When gaseous IrO2(OH) (name: hydroxodioxoiridium) is calculated with r2SCAN-D4//ωB97X-D3(BJ) (remark: not checked against measurements; the double hybrid and the other functionals disagree), the IP_vert is 10.36 eV and the IE_ad is 10.00 eV.
When a C atom (in C4H10O3P; bonded to 2 H, C and P) of reacted BuPO3H2 (split into C4H10O3P (on Si) and H (on O)) on surface of dried amorphous SiO2, with exposed Si atoms under strain and 1.4 free OH per square nanometre (coverage 0.69 per nm²) is calculated with r2SCAN ΔSCF on r2SCAN+rVV10 geometries (remark: its lab check passed, but had no case like this; one small patch, and a learned potential made the glass; the surface is metastable, as it has a lower form; other products may be lower), the EB(C 1s) (adsorbate-free surface E_vac = 0, calibrated to one experimental line) is 291.10 eV.
We ran PBEsol on rescaled r2SCAN geometries on a freestanding 0.72 nm (100) film of NiAl (space group Pm-3m) (5 atomic layers, both faces Al-terminated, with 6.1 N atoms/nm² adsorbed in an ordered layer on the top face, 300 K, current along [011]) (remark: not checked against measurements) and found that its ballistic electrical conductance per unit transverse length is 7.70 G₀/nm, its ballistic conductance per unit area is 0.834 ×10¹⁵ S/m², its ballistic conductance per area normalized to the bulk value is 0.809 and its ratio of electrical conductivity to that of the bulk for a common constant relaxation time is 0.689.
We ran DFT-r2SCAN on interstitial F in amorphous InGaZnO4 (cooling rate of 270 × 10¹² K/s) (charge -1, as a fluoride ion, with F bonded to Zn at 1.99 Å, In at 2.09 Å, Zn at 2.36 Å) (remark: a learned potential made the glass) and found that its highest harmonic LVM wavenumber of the defect in a rigid host is 483 cm-1 and its QTAIM charge of that F atom is -0.80 e.
When adsorbed CF4 on Ir(211) is calculated with rev-vdW-DF2, the change in zero-point energy upon adsorption is 0.02 eV, the q_Bader(ads) is -0.04 e, the ΔΦ (after minus before adsorption) at one adsorbate per 1.09 nm² is -0.03 eV and the highest-frequency harmonic mode of the adsorbate is 1183 cm-1.
When a polar o-phase (Pca21) HfO2 (001) film with 6 layers of metal ions and vacuum on both sides (polar axis c, 1×2 cell, with 2 × (OH⁻ added on the positive face and H⁺ added on the negative face), doped with 1 Ti for Hf per 52 Å² cell, dopants in the outermost cation layer at the polarization's positive face) is calculated with r2SCAN+rVV10 (remark: not checked against measurements; sensitive to the arrangement of H; the k-mesh can miss a band edge), the IE (positive polar face) is 6.83 eV, the IP (P⁻ surface) is 5.86 eV, the EA of the positively polarized surface is 3.19 eV, the P− surface electron affinity is 2.23 eV and the calculated band gap (counting any surface states) is 3.63 eV.
We ran rev-vdW-DF2 on interstitial O inside the layer in free-standing monolayer 2H-MoSe2 and found that its lowest-energy charge state for a mid-gap Fermi level is 0.00 e.
When the reaction AlH(Cp)* → Al(Cp)* + H* on Al-terminated Al3Ti(110) is calculated with optB88-vdW//rev-vdW-DF2 (remark: this method puts whole depositions too far uphill), the ΔE_rxn (species adsorbed separately) is 0.07 eV.
We ran CCSD(T) with measured sublimation enthalpies on the reaction Mo(C6H6)(CO)3(g) + 3 N2O(g) → Mo(s) + C6H6(g) + 3 CO2(g) + 3 N2(g) and found that its heat of reaction at 298 K (ΔH) is -10.59 eV.
When a free-standing (110) slab of monoclinic (P21/c) HfO2 with 8 cation layers (with 3 × (O replaced by NH) on each face per 38 Å² cell) is calculated with r2SCAN+rVV10 (remark: not checked against measurements; sensitive to the arrangement of H; the k-mesh can miss a band edge), the bulk-referenced electron affinity (average of the two surfaces) is 0.83 eV.
We ran r2SCAN with HSE06 band edges on B on O's site in cubic Sc2O3 (space group Ia-3) (remark: an unsure finite-size correction) and found that its ZPL position for electron capture by a center of charge +5 is 2.89 eV, its lattice reorganization energy λ (e⁻ capture, initial q = +5) is 0.99 eV, its mean energy of the phonons coupled to electron capture by a center of charge +5 is 54 meV, its lower bound to the Huang-Rhys S factor for electron capture at a centre in charge state +5 is 18.4, its classical nonradiative multiphonon (NMP) barrier for electron capture in charge state +5 is 0.91 eV and its emission FWHM at 300 K for electron capture in charge state +5 is 0.62 eV.
When As on Si's site next to O on C's site in 4H-SiC (space group P63mc) (4H polytype, charge +2, spin 1/2, on the hexagonal site of C and the quasi-cubic site of Si, about Cs symmetry, nucleus: C with 4 Si at 1.86 to 1.90 Å, 4.62 Å from the atom with the most spin, mean of 2 alike) is calculated with PBEsol on HSE06 geometries, the isotropic ¹³C hyperfine coupling constant is 13.2 MHz, the axial component b of the carbon-13 hyperfine tensor (A∥ = a + 2b) is 1.99 MHz and the Voronoi spin population of the atom is 0.021 electrons.
We ran r2SCAN+rVV10 on the reaction Ta-O + H2O → Ta-OH + H-O of one molecule with one Ta-O bond in amorphous Ta2O5 (at one 2.06 Å bond picked for a low transition state, with the attacked Ta bonded to 5 O, and the leaving O to 2 Ta at an angle of 139° to the bond, in the product) (remark: a learned potential made the glass; other bonds change too; the attacked bond doesn't fully break) and found that its Ta–O distance (attacked atom to leaving atom) is 2.26 angstrom, its Ta(attacked)–O(molecule) distance is 2.18 angstrom, its distance of the transferred hydrogen atom from the molecule's oxygen atom is 2.77 angstrom and its r(leaving O···transferred H) is 1.00 angstrom.
When adsorbed NH3 on clean AlN(10-10) (coverage 1.08 per nm², intact) is calculated with RPA@PBEsol//r2SCAN+rVV10 (remark: not checked against measurements), the E_slab+ads − E_slab − E_ads,free is -1.75 eV.
When H3O⁺-promoted acid hydrolysis of the Si-F bond of the halogen-etched Si model cluster SiH(SiH3)2-F in water (3 further explicit waters, etchant at 1 mol/L, an alternative to the lowest path found, direct path with no adduct) is calculated with PBE0-D3(BJ)/SMD//B3LYP-D4 (remark: this method missed its lab check; rough, as a constrained structure stands in for a saddle; probably too high, as the hydronium must stay beside the bond), the Gibbs free energy of activation ΔG‡ at 25 °C for the greatest climb from the reactants or any previously reached minimum is 94.5 kJ/mol.
When Ti (space group P63/mmc) (in shear on (10-10) along [-12-10], other stresses relaxed) is calculated with DFT-r2SCAN (remark: in r2SCAN the structure is unstable, or nearly so, even before it's strained), the volume strain εV under 1.4% applied shear strain is 0.0 %, the volume strain εV under 3.5% applied shear strain is 0.0 %, the volume strain εV under 7% applied shear strain is 0.0 %, the volume strain εV under 8.8% applied shear strain is 0.0 %, the volume strain εV under 10.5% applied shear strain is 0.0 % and the volume strain εV under 11.4% applied shear strain is 0.0 %.
When boron-doped wurtzite AlN, 16.7% of cation sites, column-ordered along the c direction (stress-free, Al40B8N48 cell, lowest unconstrained path found for polarization reversal in 48 formula units) is calculated with HSE06 on r2SCAN+rVV10 geometries, the calculated band gap (at the transition state) is 5.40 eV.
When a random fcc Cu0.917Ni0.083 alloy is calculated with DFT-r2SCAN, the average net atomic charge of Cu from Bader analysis is 0.01 e and the average net atomic charge of Ni from Bader analysis is -0.07 e.
We ran DFT-PBEsol on the exchange of a solute Cu atom with a neighboring Nb vacancy in Nb (space group Im-3m) (2.86 Å jump with fractional vector 0.5, 0.5, 0.5) (remark: not checked against measurements) and found that its migration barrier is 0.89 eV.
We ran ωB97M-V/C-PCM//B3LYP-D4 on Si–N bond cleavage in the silicon nitride cluster model Si(NH2)3-NHSiH3 by HF with H3PO4 in aqueous solution (3 further explicit waters, etchant at 1 mol/L, its parts already together, associative path) (remark: this method missed its lab check; in ωB97M-V/SMD it lies below a neighboring minimum, so is no barrier from that side) and found that its ΔG of TS2 vs. separated reactants (H transfer, 25 °C) is -55.7 kJ/mol and its relative Gibbs energy of TS4 (hydrogen transfer, 25 °C, separated reactants taken as zero) is -75.8 kJ/mol.
When interstitial Pt (Pt_i) in β-Si3N4 (charge +1, spin 1/2, about Ci symmetry, nucleus: Si with 4 N at 1.73 to 1.78 Å, 3.45 Å from the atom with the most spin, mean of 4 alike) is calculated with DFT-HSE06 (remark: the isotropic part lacks core polarization), the isotropic hyperfine interaction with the ²⁹Si nucleus is 2.50 MHz and the ²⁹Si dipolar hyperfine coupling T (A∥ = a_iso + 2T) is 0.30 MHz.
We ran optB88-vdW//rev-vdW-DF2 on the reaction SiH3OC(CH3)(CHC(CH3)(O))* → SiH2OC(CH3)(CHC(CH3)(O))* + H* on Rh(211) (remark: the same calculation in rev-vdW-DF2 missed its lab check; a lower, chelated state may have been missed; it probably has a faster way to split; the saddle is mainly another motion than the bond's breaking) and found that its activation barrier relative to the adsorbed reactant is 0.12 eV.
When the reaction HfCp2Cl2 → Hf(C5H5)2Cl* + Cl* (HfCp2Cl2 = dichlorobis(cyclopentadienyl)hafnium) at a full inhibitor layer of bis(dimethylamino)dimethylsilane (bound by SiMe2(NMe2)2 → SiC4H12N* + C2H6N*; 1.3 per nm²) on clean tungsten (110) surface (1.48 nm² cell) is calculated with rev-vdW-DF2//r2SCAN+rVV10 (remark: not checked against measurements; its electronic state is in doubt; the inhibitors move aside, over an unknown barrier), the ΔETS (vs. separated reactants) is 1.09 eV and the ΔE‡ (from the adsorbed state) is 1.42 eV.
We ran HSE06-D3(BJ)//r2SCAN+rVV10 on the reaction N-H* + RuO4 → N-RuO3(OH)* on a-Si2N2O with NH2, OH and NH surface densities of 1.7, 3.4 and 3.4 nm⁻² (1.18 nm² cell) (remark: r2SCAN+rVV10 missed its lab check on barriers; its edge-sharing tetrahedra may be unusually reactive; one patch of a glass that a learned potential made; the slab has a lower form) and found that its ΔETS (vs. separated reactants) is 0.97 eV.